Crystal  Space group  Case  Theory  Density of states within about 0.2 eV of the Fermi level [states/eV per atom]
RhPt5  -  slab model of the (100) surface, about 10 Å thick  DFT-LDA  1.817
Pt4ZnAl3(1 0 0)  I4/mmm, tetragonal  6.0 Å film  r2SCAN+SOC  0.353
BaSr4Zn  P4/mmm  -  HSE06 hybrid DFT  1.094
Ta3Cr(1 1 0)  P4/mmm, tetragonal  6.7 Å film  HSE06 hybrid DFT  0.845